Calculated properties

1. Pb₅S₂Se₂Te (No. 160), under uniaxial strain of +2% in the [0001] direction: r²SCAN energy relative to the unstrained cell 1.761 meV/atom, uniaxial stress, positive in tension 0.988 GPa
2. Al₂AsIn₂PSb₂ (No. 8), under uniaxial strain of -0.5% in the [100] direction: MACE-MPA-0 (machine-learned potential) energy relative to the unstrained cell 0.166 meV/atom, uniaxial stress, positive in tension -0.377 GPa
3. Br₆Li₂RbSb (No. 148), +1.6% (0001) biaxial strain: r²SCAN energy relative to the unstrained cell 1.784 meV/atom, mean in-plane stress, positive in tension 0.501 GPa
4. Al₃As₃InSb (No. 156), +3% (101̄0) biaxial strain: r2SCAN+SOC energy relative to the unstrained cell 18.70 meV/atom, mean in-plane stress, positive in tension 3.734 GPa
5. InMn (No. 191), under uniaxial strain of -2% in the [112̄0] direction: SevenNet-0 (machine-learned potential) energy relative to the unstrained cell 2.190 meV/atom, uniaxial stress, positive in tension -1.759 GPa
6. Mg₄Se₃Te (No. 221), +2% (111) biaxial strain: r²SCAN energy relative to the unstrained cell 7.026 meV/atom, mean in-plane stress, positive in tension 2.475 GPa
7. AgSSeY (No. 156), +0.5% (0001) biaxial strain: r²SCAN energy relative to the unstrained cell 0.391 meV/atom, mean in-plane stress, positive in tension 0.506 GPa
8. Cd₃HgTe₄ (No. 160), under uniaxial strain of +2.25% in the [11̄00] direction: r²SCAN energy relative to the unstrained cell 2.207 meV/atom, uniaxial stress, positive in tension 0.906 GPa
9. NbP2 (C2/m), +2.4% uniaxial strain along [010]: MS0 energy relative to the unstrained cell 6.503 meV/atom, uniaxial stress, positive in tension 5.525 GPa
10. Mo₂S₅SeSn (No. 8), -3% (001) biaxial strain: rVV10 (remark: doubtful) energy relative to the unstrained cell 12.24 meV/atom
11. Ge₂SiSn (No. 156), +1% (0001) biaxial strain: r²SCAN energy relative to the unstrained cell 2.288 meV/atom, mean in-plane stress, positive in tension 1.539 GPa
12. NiO₂Sb (No. 20), +3% [100] uniaxial strain, lateral dimensions fixed: MACE-MPA-0 (machine-learned potential) (remark: doubtful: it relaxed to a cell whose proportions differ from the given one's by over 8%) energy relative to the unstrained cell 2.124 meV/atom, uniaxial stress, positive in tension 1.324 GPa
13. Mg8SeSTe6 (Pm), -2% uniaxial strain along [010]: GGA-PBEsol energy relative to the unstrained cell 1.380 meV/atom, uniaxial stress, positive in tension -0.723 GPa
14. GaIrMgTi (No. 216), under uniaxial strain of +1% in the [111] direction: GGA-PBEsol energy relative to the unstrained cell 1.099 meV/atom, uniaxial stress, positive in tension 2.644 GPa
15. Al₃As₂InSb₂ (No. 160), +1.5% (0001) biaxial strain: r2SCAN+SOC energy relative to the unstrained cell 4.890 meV/atom, mean in-plane stress, positive in tension 1.856 GPa
16. LiHgBiF6 (P3), +1% uniaxial strain along [0001]: GGA-PBEsol energy relative to the unstrained cell 0.299 meV/atom, uniaxial stress, positive in tension 0.778 GPa
17. Si-III, -3% biaxial (001) strain at constant perpendicular cell length: PET-OMat-S (machine-learned potential) energy relative to the unstrained cell 22.51 meV/atom, mean in-plane stress, positive in tension -6.918 GPa
18. AgClSSr (No. 129), under uniaxial strain of +1.2% in the [001] direction: r2SCAN+D3(BJ)-ATM energy relative to the unstrained cell 0.434 meV/atom, uniaxial stress, positive in tension 0.513 GPa
19. HfPtS₆Zr (No. 156), +2.25% (0001) biaxial strain: r2SCAN+D3(BJ) energy relative to the unstrained cell 12.39 meV/atom, mean in-plane stress, positive in tension 4.045 GPa
20. Cd5SSeTe3 (R3m), -0.8% uniaxial strain along [0001]: PET-OMAD-S (machine-learned potential) energy relative to the unstrained cell 0.337 meV/atom, uniaxial stress, positive in tension -0.432 GPa
21. AlIn₂N₄Sc (No. 65), under uniaxial strain of -1% in the [001] direction: DFT-LDA energy relative to the unstrained cell 1.261 meV/atom, uniaxial stress, positive in tension -3.514 GPa
22. VTe2 (P-3m1), +2.4% shear strain between [1-100] and [0001]: DFT-LDA (remark: doubtful) energy relative to the unstrained cell 0.899 meV/atom, shear stress 0.562 GPa
23. BaSb2Al2O7 (R32), +2.4% uniaxial strain along [11-20]: PET-OMat-S (machine-learned potential) energy relative to the unstrained cell 2.909 meV/atom, uniaxial stress, positive in tension 2.192 GPa
24. MgZn4Se3Te2 (Cm), +1% biaxial strain in the (001) plane: GGA-PBEsol energy relative to the unstrained cell 1.228 meV/atom, mean in-plane stress, positive in tension 0.772 GPa
25. In4GaP2Sb3 (R3m), -1% biaxial strain in the (0001) plane: TM energy relative to the unstrained cell 1.948 meV/atom, mean in-plane stress, positive in tension -1.050 GPa
26. CdGaAlSSe3 (P1), +2% biaxial strain in the (001) plane: r²SCAN energy relative to the unstrained cell 2.579 meV/atom, mean in-plane stress, positive in tension 0.803 GPa
27. CaC2-type C₂Sr, +2.4% biaxial (110) strain at constant perpendicular cell length: vdW-DF-cx energy relative to the unstrained cell 10.22 meV/atom, mean in-plane stress, positive in tension 3.391 GPa
28. L12 Au₃Cu, [110], [001] shear strain component = +1.2%: MS1 energy relative to the unstrained cell 0.039 meV/atom, shear stress 0.251 GPa
29. NaO₂Y (No. 194), under uniaxial strain of -2% in the [112̄0] direction: r²SCAN energy relative to the unstrained cell 3.753 meV/atom, uniaxial stress, positive in tension -4.330 GPa
30. CdHgSe₄Zn₂ (No. 156), [112̄0], [11̄00] shear strain component = +4.5%: GGA-PBEsol energy relative to the unstrained cell 2.846 meV/atom, shear stress 0.792 GPa
31. MgO (Fm-3m), +3% shear strain between [001] and [110]: GGA-PBEsol energy relative to the unstrained cell 3.776 meV/atom, shear stress 4.332 GPa
32. Mg₃Nb₂O₈ (No. 12), -4.5% [001] uniaxial strain, lateral dimensions fixed: MACE-MPA-0 (machine-learned potential) energy relative to the unstrained cell 14.21 meV/atom, uniaxial stress, positive in tension -8.377 GPa